Simulation summary

DFT-r2SCAN run on AgCu9 (Pmmm) finished: density of states within about 0.2 eV of the Fermi level = 0.278 states/eV per atom
DFT-HSE06 run on Sr2Cu (I4/mmm), (101) facet, 11.0 Å slab (remark: doubtful: it includes the strain energy of another functional's geometry) finished: surface energy = 0.5 J/m²
rMS-RPBEl run on VMo4 (C2/m), (010) surface, 8.7 Å film finished: work function = 4.4 eV
DFT-r2SCAN run on TiTaMo3 (Fmm2), (010) facet, 6.8 Å slab (remark: doubtful: the average over energy may be far from the value at the Fermi level itself, and can even change the other way) finished: density of states within about 0.2 eV of the Fermi level = 1.077 states/eV per atom
SevenNet-0+D3(BJ) (machine-learned potential) run on α-PbO2 (Pbcn), S substituting for O, 1 in 16 finished: substitution energy = 2.0 eV
DFT-HSE06 run on Pt7Ni (Fm-3m) (remark: doubtful: the cells may be in different spin or electronic states, so their differences needn't come from the stated change) finished: density of states within about 0.4 eV of the Fermi level = 0.788 states/eV per atom, spin polarisation near the Fermi level = -51.87 %, largest spin moment on one atom = 1.313 μB
DFT-r2SCAN run on Ti2RhN (R-3m), (11-20) facet, 8.7 Å slab finished: surface energy = 2.3 J/m²
DFT-HSE06 run on Sc4Pt3Ga (R-3m), (11-20) facet, 6.9 Å slab finished: theoretical band gap = 0.0 eV
DFT-PBEsol run on Sn4Bi2P (R-3m), point defect V(Sn)^{0} (3-fold site), 28 atoms/cell finished: density of states within about 0.4 eV of the Fermi level = 0.515 states/eV per atom
DFT-PBEsol run on CuAgAl2S3Te (P1) finished: formation energy = -0.6 eV per atom
DFT-PBEsol run on Hf5Ru6Sn (Immm), neutral Hf vacancy (site 3 of 3), 24-atom cell finished: density of states within about 0.4 eV of the Fermi level = 0.544 states/eV per atom
DFT-PBEsol run on magnesium iron hexahydride (Fm-3m), point defect V(Fe)^{0}, 36-atom supercell, referenced to the pure elements (remark: doubtful) finished: formation energy = 6.6 eV
r2SCAN+SOC run on gamma-H4NI, sheet, 1-layer-thick film finished: ionization energy = 6.8 eV
DFT-HSE06 run on Zr2Si (P-62m), (10-10) surface, 12.7 Å film finished: density of states within about 0.2 eV of the Fermi level = 0.582 states/eV per atom
DFT-r2SCAN run on Zr4FeCo (I422) finished: lattice constant a = 6.260 Å, lattice constant c = 5.671 Å
PET-OMat-S (machine-learned potential) run on TiAgCu4 (F-43m), point defect Zn(Cu), 1/16 substitution finished: substitution energy = -0.2 eV
WC run on RbGeSbBr6 (P312), point defect Li(i)^{0}, 27 atoms/cell finished: net spin moment of the cell = 1 μB
rMS-RPBEl run on Hf2ZrIn3, (010) film, approximately 13 Å in thickness, {110}-oriented with respect to the parent tetragonal axes finished: work function = 3.8 eV
DFT-PBEsol run on SrIrNiSb2 (P4/nmm), (100) facet, 11.4 Å slab finished: surface energy = 0.9 J/m²
PET-OMat-S (machine-learned potential) run on Nb2TaMo5W (Cm) finished: shear modulus (Hill average) = 85.25 GPa, Young's modulus (Hill average) = 227.9 GPa, highest zone-centre vibration of the computed cell = 250.8 cm⁻¹, energy of mixing from Nb2TaW6 and Nb2TaMo6 in the C2/m structure = -4.695 meV/atom, Poisson's ratio (Hill average) = 0.337, longitudinal speed of sound in a polycrystal = 5.492 km/s
BEEF-vdW run on Na3GaI4 (I4/mmm) finished: electron effective mass = 0.33 electron masses
PET-MAD-S 1.6 (machine-learned potential) run on Pd5Zn (P-62m) finished: volume = 15 Å³ per atom
DFT-r2SCAN run on Ti2WAl (Fm-3m), neutral W vacancy, 32-atom cell, from the pure elements finished: formation energy = 1.2 eV
DFT-r2SCAN run on Ca2Pt2GaSn3 (Cm), (010) facet, 10.9 Å slab finished: surface energy = 0.9 J/m²